Computed values

According to DFT-r2SCAN, Zr2FeGe2 [C2/m] has a shear modulus of 80 GPa and a Young's modulus (Y) of 200 GPa.

At the DFT-r2SCAN level, WSi [P213] shows a shear modulus of 143 GPa and a Young's modulus (Y) of 359 GPa.

According to DFT-r2SCAN, Zr3TaC4 [Pm-3m] has a shear modulus of 197 GPa and a Young's modulus (Y) of 471 GPa.

At the DFT-r2SCAN level, wolframite InNbO4 shows a shear modulus of 68 GPa and a Young's modulus (Y) of 181 GPa.

According to r2SCAN+rVV10, NiZnSn [F-43m] has a shear modulus of 41 GPa and a Young's modulus (Y) of 110 GPa.

At the DFT-r2SCAN level, HfBe2 [P6/mmm] shows a shear modulus of 111 GPa and a Young's modulus (Y) of 260 GPa.

At the r2SCAN+rVV10 level, Zr3ZnN [Cmcm] shows a shear modulus of 86 GPa and a Young's modulus (Y) of 216 GPa.

At the r2SCAN+rVV10 level, MgCN2 [R-3m] shows a shear modulus of 27 GPa and a Young's modulus (Y) of 76 GPa.

According to DFT-r2SCAN, LaAg4Ga2 [Cmmm] has a shear modulus of 31 GPa and a Young's modulus (Y) of 83 GPa.

According to DFT-r2SCAN, Ta5V [Cmmm] has a shear modulus of 64 GPa and a Young's modulus (Y) of 172 GPa.

According to DFT-r2SCAN, Fe3P [Fm-3m] has a shear modulus of 67 GPa and a Young's modulus (Y) of 180 GPa.

According to DFT-r2SCAN, O3-NaCrO2 [R-3m] has a shear modulus of 91 GPa and a Young's modulus (Y) of 224 GPa.

At the DFT-r2SCAN level, KAg4In8 [I4/mmm] shows a shear modulus of 19 GPa and a Young's modulus (Y) of 50 GPa.

At the DFT-r2SCAN level, PrPtSn [P-62m] shows a shear modulus of 51 GPa and a Young's modulus (Y) of 133 GPa.

At the DFT-r2SCAN level, ScZr2In [P4/mmm] shows a shear modulus of 41 GPa and a Young's modulus (Y) of 106 GPa.

According to r2SCAN+rVV10, In3Se4 [R-3m] has a shear modulus of 20 GPa and a Young's modulus (Y) of 52 GPa.